According to r2SCAN, tetragonal Mg$_5$Rh$_4$Cu in P4/mmm has an ε$_1$ at 633 nm of -8.6 and an imaginary part of the dielectric function at 633 nm of 14.